Computed values

Ba₂SrSnO in P4/mmm, tetragonal by DFT (LDA) (remark: doubtful: it includes the strain energy of another functional's geometry) → mixing energy relative to Ba₃SnO and Sr₃SnO in the Pm3̄m structure 23.37 meV/atom